Simulation summary

According to DFT-r2SCAN, Mg2N4SrW in #31 (at a temperature of 300 K) has a κ_L of 9.4 W/(m·K), an isotopically pure lattice thermal conductivity of 9.5 W/(m·K), a lattice thermal conductivity κ_L for 100 nm grains of 4.8 W/(m·K), a thermal diffusivity due to phonons of 4.5 mm²/s, a C_V/V of 2.10 MJ/(m³ K) and a heat-capacity-weighted anharmonic linewidth (% of frequency) of 1.3. According to r²SCAN + SOC, holes in LaAg5F8 in I-4m2 (remark: The undoped crystal's own electrons and holes change the coefficient by 10 μV/K or more up to 10¹⁹ per cm³ at 900 K, and the second set's often at heavier doping and lower temperature too. Those values hang on the gap, and on giving electrons and holes the same relaxation time. r2SCAN usually makes a gap too narrow. HSE06 gives these bands a gap of 2.62 eV; The holes are so heavy that they may hop rather than move in bands, which the calculation assumes) has a 900 K Seebeck coefficient when doped to 1e+18 carriers per cubic centimeter of 42 μV/K, a 900 K Seebeck coefficient when doped to 1e+19 carriers per cubic centimeter of 618 μV/K, a 900 K Seebeck coefficient when doped to 1e+20 carriers per cubic centimeter of 434 μV/K and a 900 K Seebeck coefficient when doped to 1e+21 carriers per cubic centimeter of 235 μV/K. At the r²SCAN+rVV10 level, zirconium(III) chloride in #12 (at a temperature of 600 K) shows a frequency at which the normalised accumulated lattice thermal conductivity reaches 50% of 40 1/cm and a frequency at which the normalised accumulated lattice thermal conductivity reaches 90% of 102 1/cm. According to DFT-r2SCAN, Te4V5 in #12 (at a temperature of 300 K) has a median free path ℓ of the phonons that carry heat of 59 nm, a κ-weighted median phonon speed of 2.3 km/s and a median τ_ph (heat carriers) of 24 ps. According to r²SCAN+rVV10, KSb2 in #12 has a r.m.s. amplitude of vibration of potassium parallel to the a axis at 298 K of 0.173 Å, an rms displacement of K along the b axis at 298 K of 0.181 Å, an rms displacement of K along c at 298 K of 0.157 Å, a r.m.s. amplitude of vibration of antimony parallel to the a axis at 298 K of 0.139 Å, an rms displacement of Sb along the b axis at 298 K of 0.121 Å and an rms displacement of Sb along c at 298 K of 0.143 Å. At the DFT-r2SCAN level, Cl2O7Pr2Ta2 in #12 (at a temperature of 600 K) shows a κ_L of 3.3 W/(m·K), an isotopically pure lattice thermal conductivity of 3.4 W/(m·K), a lattice thermal conductivity κ_L for 100 nm grains of 2.8 W/(m·K), a thermal diffusivity due to phonons of 1.3 mm²/s, a C_V/V of 2.61 MJ/(m³ K) and a heat-capacity-weighted anharmonic linewidth (% of frequency) of 4.1. At the r²SCAN+rVV10 level, AgGeLa3Te7 in #173 shows an rms displacement of Ag along c at 298 K of 0.210 Å, a √⟨u_⊥c²⟩ of Ag at 298 K of 0.115 Å, an rms displacement of La along c at 298 K of 0.102 Å, a √⟨u_⊥c²⟩ of La at 298 K of 0.100 Å, an rms displacement of Ge along c at 298 K of 0.091 Å and a √⟨u_⊥c²⟩ of Ge at 298 K of 0.108 Å. According to r²SCAN + SOC, Ca4SSb2 in #122 has an intrinsic thermopower at 900 K with a scattering rate proportional to the density of states of 706 μV/K.